Q: What does r2SCAN+rVV10 give for a surface Hf atom (bonded to 6 O, and to Cl of the adsorbate; 3.9 Å below the adsorbate-free surface's top heavy atom) beside intact adsorbed ZrCl4 on F-terminated amorphous HfO2 (6.7 F nm⁻²) (areal coverage of 0.84 per square nanometer) (remark: one small patch, and a learned potential made the glass; the surface is metastable, as it has a lower form; a bond of the surface opens)?
A: The minimum Hf–O bond length is 2.05 Å, the longest Hf–O bond length is 2.24 Å and the d(Hf–Cl_ads) is 2.88 Å.